Computed values

BaCaHf2O6 (space group P4/mmm) was studied in GGA-PBE, where its electron effective mass equals 0.50 electron masses.
Pb6S5Se (space group P-3m1, No. 164) was studied in r²SCAN (remark: doubtful), where its electron effective mass equals 0.17 electron masses.
Within GGA-PBEsol, AlNbO4 (space group P-4m2, No. 115) (at 12 GPa) (remark: doubtful) is found to have an electron effective mass of 0.71 electron masses.
Within GGA-PBEsol, ordered ZnS0.5Te0.5 (space group R3m, No. 160) ((0001) in-plane biaxial strain of +0.8%) is found to have an electron effective mass of 0.11 electron masses.
GeSi7C8 (space group P3m1) was studied in GFN1-xTB (tight binding), where its electron effective mass equals 0.60 electron masses.
Within rSCAN, O6Pb2TiZr (space group P4/mmm, No. 123) (starting from the P4/mmm structure) (remark: doubtful) is found to have an electron effective mass of 0.79 electron masses.
Within rev-vdW-DF2, HfO8TiZr2 (space group C222, No. 21) (-2% strain applied along the [100] axis) is found to have an electron effective mass of 0.85 electron masses.
Within GGA-PBEsol, MgSe4SnZn (space group I-4, No. 82) is found to have an electron effective mass of 0.16 electron masses.
Within GGA-PBEsol, GaIn3N6Sc2 (space group Cm, No. 8) (-3% equibiaxial strain in (100), other strain components zero) (remark: doubtful) is found to have an electron effective mass of 0.60 electron masses.
ScBiAl2O6 (space group P4/mmm) was studied in r²SCAN, where its electron effective mass equals 0.64 electron masses.
Within GFN1-xTB (tight binding), 27R-CSi (space group R3m, No. 160) (+0.8% strain applied along the [11-20] axis) (remark: doubtful) is found to have an electron effective mass of 0.58 electron masses. In the lab, unstrained CSi (phase not stated) shows an electron mass of 0.6 m_e (mean value).
GaN4ScY2 (space group Cm, No. 8) was studied in LDA (VWN), where its electron effective mass equals 0.31 electron masses.